Task: estimate the r2SCAN+rVV10 result for TiSn₂O₆ (P-31m).
Answer: calculated bandgap 2.74 eV

Task: estimate the AM05 result for LaNiAl₄Ge₂ (R-3m) ((0001) in-plane biaxial strain of -1%).
Answer: calculated bandgap 0.00 eV